cluster of 3 Ru atoms on the bare GaAs(110) surface, lowest-energy structure found, surface reactions included / r2SCAN+rVV10 (remark: an atom lies within the surface; it reacts with the surface, and a lower structure may well be missing) / minimum Ru–Ru distance within the cluster: 2.68 Å / d_min(As_surf): 2.33 Å / net atomic charge summed over the cluster, Bader method: -0.70 e / total Hirshfeld spin moment of the cluster: 0.0 μ_B / adhesion energy relative to the free cluster frozen in its supported geometry (positive = bound): 11.58 eV